According to r²SCAN, a Si vacancy near the interface of SiO2 on Si0.75Ge0.25(001) strained to Si (0.6 Å into the Si0.75Ge0.25 from interface 2, at a site bonded to 2 O + 2 Si) (remark: one site in one model; a metastable level in HSE06; includes a wider rearrangement of the stack; not converged with the cell's size; the same calculation in HSE06 missed its lab check) has an E_t − E_v (-1/-2), Si0.75Ge0.25 of 0.48 eV.